When the reaction Ir(acac)3 → IrC5H7O2* + C5H7O2* + C5H7O2* (in which further bonds part too; Ir(acac)3 = tris(acetylacetonato)iridium) on bare TiN(100) (1.78 nm² cell, gas at 10 Pa) is calculated with transition-state theory on r²SCAN+rVV10 (remark: this method missed its lab check on sticking probabilities; a structure isn't fully relaxed), the log10 of the reaction probability per collision (250 °C) is 0.0.